{"formula": "Ca1 Ge2 Mg1 Rh2", "sg": "C2/m", "case": "V_Mg[0], simulation box of 24 atoms", "xc": "r²SCAN", "mean outward displacement of first-shell atoms from the defect site [Å]": -0.038, "maximum atomic displacement in the host lattice [Å]": 0.063}
{"formula": "Al3 Hf1 Zr12", "sg": "P4/mmm", "case": "V_Al[0] (site 2 of 2), simulation box of 32 atoms", "xc": "r²SCAN", "mean outward displacement of first-shell atoms from the defect site [Å]": 0.008, "maximum atomic displacement in the host lattice [Å]": 0.040}
{"formula": "Nb11 W5", "sg": "Pm-3m", "case": "V_W[0] (site 2 of 3), simulation box of 32 atoms", "xc": "r²SCAN", "mean outward displacement of first-shell atoms from the defect site [Å]": -0.038, "maximum atomic displacement in the host lattice [Å]": 0.041}
{"formula": "Al4 Ga1 In1 P6", "sg": "P3m1", "case": "In_P[0] (site 5 of 6), simulation box of 36 atoms", "xc": "r²SCAN", "mean outward displacement of first-shell atoms from the defect site [Å]": 0.222, "maximum atomic displacement in the host lattice [Å]": 0.236}
{"formula": "Al5 Ga1 P6", "sg": "P31m", "case": "Ga_Al[0] (site 1 of 2), simulation box of 36 atoms", "xc": "r²SCAN", "mean outward displacement of first-shell atoms from the defect site [Å]": 0.000, "maximum atomic displacement in the host lattice [Å]": 0.005}
{"formula": "Al1 Cu1 Ir1 Pt1", "sg": "F-43m", "case": "V_Pt[0], simulation box of 32 atoms", "xc": "r²SCAN", "mean outward displacement of first-shell atoms from the defect site [Å]": -0.141, "maximum atomic displacement in the host lattice [Å]": 0.183}
{"formula": "Sc6P2S3O", "sg": "P-1", "case": "neutral Sc vacancy (next to 2 O, 1 P and 3 S), 36-atom cell", "xc": "r²SCAN", "mean outward displacement of first-shell atoms from the defect site [Å]": 0.118, "maximum atomic displacement in the host lattice [Å]": 0.399}
{"formula": "Zr2Co2Al", "sg": "P4/mbm", "case": "neutral Co-on-Al antisite, 30-atom cell", "xc": "r²SCAN", "mean outward displacement of first-shell atoms from the defect site [Å]": -0.020, "maximum atomic displacement in the host lattice [Å]": 0.106}
{"formula": "Cu1 Ga1 Hg2 Se4", "sg": "I-42m", "case": "V_Cu[0], simulation box of 32 atoms", "xc": "r²SCAN", "mean outward displacement of first-shell atoms from the defect site [Å]": -0.085, "maximum atomic displacement in the host lattice [Å]": 0.095}
{"formula": "Ga4Al3P3As4", "sg": "Imm2", "case": "neutral As-on-P antisite (site 3 of 3), 28-atom cell", "xc": "r²SCAN", "mean outward displacement of first-shell atoms from the defect site [Å]": 0.058, "maximum atomic displacement in the host lattice [Å]": 0.063}
{"formula": "Ba2 Fe3 La1 O9", "sg": "P-3m1", "case": "La_Ba[0], simulation box of 45 atoms", "xc": "r²SCAN", "mean outward displacement of first-shell atoms from the defect site [Å]": -0.091, "maximum atomic displacement in the host lattice [Å]": 0.114}
{"formula": "In1 O1 Y2 Zr1", "sg": "P4/mmm", "case": "V_Zr[0], simulation box of 30 atoms", "xc": "r²SCAN", "mean outward displacement of first-shell atoms from the defect site [Å]": 0.104, "maximum atomic displacement in the host lattice [Å]": 0.104}
{"formula": "Ca1 Mn1 P2 Rh1", "sg": "I-4m2", "case": "V_Rh[0], simulation box of 25 atoms", "xc": "r²SCAN", "mean outward displacement of first-shell atoms from the defect site [Å]": -0.223, "maximum atomic displacement in the host lattice [Å]": 0.244}
{"formula": "HfNbNiSi2", "sg": "C2/m", "case": "neutral Hf vacancy, 30-atom cell", "xc": "r²SCAN", "mean outward displacement of first-shell atoms from the defect site [Å]": -0.030, "maximum atomic displacement in the host lattice [Å]": 0.179}
{"formula": "Ag12 Au3 In1", "sg": "P4/mmm", "case": "In_Ag[0] (site 4 of 5), simulation box of 32 atoms", "xc": "r²SCAN", "mean outward displacement of first-shell atoms from the defect site [Å]": 0.021, "maximum atomic displacement in the host lattice [Å]": 0.050}
{"formula": "Ag2 Ge2 La1 Sr1", "sg": "P-3m1", "case": "V_Ag[0], simulation box of 24 atoms", "xc": "r²SCAN", "mean outward displacement of first-shell atoms from the defect site [Å]": 0.042, "maximum atomic displacement in the host lattice [Å]": 0.076}